Simulation summary

At the DFT (r2SCAN) level, F6Pd2Rb in Fd-3m shows a mass density of 4.48 g/cc, a formation energy ΔEcp relative to the most competing phases of 55 meV/atom, a cohesive energy Ec of 3.39 eV atom⁻¹ and a DOS at EF of 0.19 per eV per atom.
According to DFT (r2SCAN), Ba2CuN3Zr in P4/nmm has a theoretical Eg (direct) of 0.37 eV.